Calculated properties

cubic Mo in Im-3m, cleavage fracture on a (100) plane decorated with Fe_Mo substitutional defects, 2.52 Fe per nm² or 1 per 4 primitive cells of the plane, neutral cell, cut between atomic planes 1.58 Å apart by r2SCAN+rVV10 on r2SCAN geometries (remark: not checked against measurements; r2SCAN probably overstates the clean faces' magnetism) -> change in unrelaxed cleavage energy per Fe atom with respect to the pristine crystal -1.07 eV, critical stress σ_c for rigid cleavage, estimated at the r²SCAN peak-stress opening 43.1 GPa, relative shift of the maximum traction from the pure-crystal value, estimated at the opening of maximum traction in r2SCAN -3.5 %